ThSc₃ in Pm3̄m by PET-MAD-S 1.6 (machine-learned potential) -> transverse speed of sound in a polycrystal 1.901 km/s, elastic Debye temperature 212.5 K
C14 HfAl2 in P63/mmc, (10-10) surface, 13.5 Å film by DFT-PBEsol -> mean distance to the nearest neighbour 2.716 Å, distance between the film's outermost nuclei 12.55 Å, shortest distance between two atoms 2.460 Å
Si2CGe in Pmn21, (100) surface, 8.4 Å film by DFT-PBE -> computed smallest direct gap 0.773 eV
B2 IrAl in Pm-3m, (110) surface, 4.2 Å film by DFT-PBE -> density of states within about 0.2 eV of the Fermi level 0.730 states/eV per atom
Al₄GeO₈(001) surface in C2/m, 15.2 Å thick film by DFT-PBE -> ionization potential 6.6 eV
antifluorite Na₂Se by DFT (LDA) -> static permittivity 7
zincblende AlP(110) surface in F4̄3m, 13.5 Å thick film by PBE+D3(BJ) -> ionization potential 5.7 eV
GaLuO3 in R3 by SevenNet-l3i5 (machine-learned potential) -> volume 12 Å³ per atom